Calculated properties

| formula | symmetry | system | method | largest lasting magnetic moment of any d shell in the paramagnetic regime [Bohr magnetons] | max. instantaneous d moment [Bohr magnetons] |
|---|---|---|---|---|---|
| trigonal CV2 | P-3m1 | In on the vanadium site, 1 in 18 | PBEsol+DMFT | 0.153 | 1.787 |